At the DFT (r2SCAN) level, the (011̄3) BeSiN₂ surface (P3m1) (remark: may be polar) shows a surface energy of 1.98 J/m2.